HSE predicts that CdCaOSe (P63mc, No. 186) has a computed min. direct gap of 2.095 eV.
PET-MAD-S 1.6 (machine-learned potential) predicts that AgAuInBS4 (I-4) has a maximum zone-centre vibrational frequency of the computational cell of 589.2 cm^-1.
AM05 predicts that Sr4SbBiO (I4mm, No. 107) has an electron band mass of 0.20 mₑ.
r²SCAN gives Pd8Ga (I4/mmm) a frequency of the lowest Γ-point optical mode (negative values denote imaginary frequencies) of 102.5 cm^-1.